First-principles data

At the HSE06 level, CdVO₃Cl (space group Pnma, no. 62) shows a calculated smallest direct gap of 4.21 eV.
According to r²SCAN, Sr₂Ta₈O₁₁ (space group I4/mmm, no. 139) has a volumetric mass density of 10.79 g/cm3, a decomposition energy (negative if stable) of 106 meV/atom, an atomization energy per atom of 7.20 eV per atom and a total density of states (TDOS) at EF of 0.27 per eV per atom.
At the RPBE level, the (110) surface of Zr4CoBi2 (space group I4/mcm) shows a RPBE-calculated nitrogen adsorption energy ΔE_N* of -2.31 eV.
At the r²SCAN level, NaAg2CuTe2 (space group C2/m) shows a total magnetic moment per atom of 0.00 μ_B/atom.